Calculated properties

[HSE06 with spin-orbit coupling] AgCu3I4 (Pmn21): difference between the direct and fundamental band gaps (HSE06+SOC) = 0.00 eV, SOC-induced band gap narrowing (HSE06) = 0.23 eV
[r2SCAN+rVV10] As6S5 (P1): calculated E_gap = 1.43 eV
[HSE06+D3] AuBSe2 (I-42d): calculated E_gap = 1.83 eV
[r2SCAN+rVV10] Mg2InSbO6 (R3): elastic shear modulus = 84 GPa, elastic modulus (E) = 214 GPa
[the study of a defect (r2SCAN, against HSE06's band edges, with one trapped carrier's self-interaction removed)] Na6MgScAl3SnO12 (C2), O-site F (FO): ΔHf of the defect at EF = E_VBM + Eg/2 in its most favorable growth limit = 0.54 eV
[r²SCAN] La2CdP4 (P21): ρ_calc = 5.12 g/cm3, atomization energy per atom = 4.29 eV/atom
[r²SCAN] Ca3Ga3SbSi2O14 (P321), (20-21) face (remark: may be polar): γ_surf = 1.41 J/m2
[r2SCAN+U] lead nickelate (PbNiO3) (R3c): cell volume per atom = 11.8 A^3/atom
[r²SCAN] Ir2Sn2Sb (P63/mmc): net magnetic moment μ = 0.00 μB/atom
[r²SCAN] Cd17Al2Si6O32 (P-1), neutral Cd vacancy: change in net magnetic moment per vacancy = 1.96 μB
[r2SCAN+rVV10] La3CdAlS7 (P63): ρ_calc = 4.67 g/cm3, signed distance to the hull of all other phases (positive above) = 3 meV/atom, atomization energy per atom = 5.28 eV/atom
[r2SCAN+rVV10] CsLaTi2O6 (Pm-3m), (210) face: γ_surf = 1.01 J/m2
[r²SCAN] Th2Ni2In (Cmmm), (010) face (remark: on (010), nearest to Ni and Th): r2SCAN dissociative adsorption energy of CH4 (adjacent fragments) = -0.18 eV
[GGA-PBEsol] LiHfAl2 (Fm-3m), (311) surface (remark: perhaps lowered by a distortion): γ_surf = 1.31 J/m2
[the study of doping limits (r2SCAN+rVV10, against HSE06's band edges)] RbY2AsTe2 (P-3m1): p-type dopability limit above the valence band edge = -0.19 eV
[r²SCAN] Ir4GaB3 (Pmmm): net magnetic moment μ = 0.00 μB/atom
[r²SCAN] ScTi2Mo2Tc2 (R-3m), (11-20) surface: γ_surf = 2.35 J/m2
[r2SCAN+U] LiAlCr3VO8 (R3m): ρ_calc = 4.41 g/cm3, signed distance to the hull of all other phases (positive above) = 8 meV/atom
[r²SCAN] CoOsAl2 (Fm-3m): bulk elastic modulus = 195 GPa
[GGA-PBEsol] La3Mg3Ni2Zn (P-62m), (21-31) face, spin polarisation off: γ_surf = 1.03 J/m2
[HSE] PbLa31O32Se8S16 (Pmm2): calculated E_gap = 0.88 eV
[r2SCAN+rVV10] Ba2SiH4 (Imm2), (101) face (remark: may be polar): γ_surf = 0.54 J/m2
[r2SCANh] RaZn7Sc16O32 (P-43m): ρ_calc = 4.64 g/cm3, signed distance to the hull of all other phases (positive above) = 58 meV/atom
[r²SCAN] HfTaSnB3 (Cmcm): ΔHf = -0.65 eV/atom
[r²SCAN] LuRh2B2 (I4/mmm): bulk elastic modulus = 153 GPa
[r²SCAN] ordered Ba0.25Sr0.75O (Pm-3m): ΔHf = -2.88 eV/atom
[HSE] ordered Hg0.75Zn0.25S (P-43m): calculated direct gap Eg^dir = 1.04 eV
[r²SCAN] Na4Zn3S5 (Pnma): net magnetic moment μ = 0.00 μB/atom
[SCAN] SrLaSiO3N (Pnma): ΔHf = -2.90 eV/atom
[r2SCAN+rVV10] BaYbS2 (R-3m): calculated E_gap = 0.00 eV
[r²SCAN] Rh2In2Sn (P-4c2): ΔHf = -0.40 eV/atom
[r2SCAN+rVV10] Sr2Y3Pd9P7 (P-6): ΔHf = -1.08 eV/atom